First-principles data

- Cu2Sr3O4Cl2 in No. 139: r2SCAN, with HSE06's ε∞ highest zone-centre phonon wavenumber with the longitudinal-optical (LO) correction 597 cm⁻¹
- ZnCu2GeTeS3 in No. 1, temperature: 300: r²SCAN lattice thermal conductivity along the c axis at room temperature (BTE, r2SCAN) 6.40 W/m·K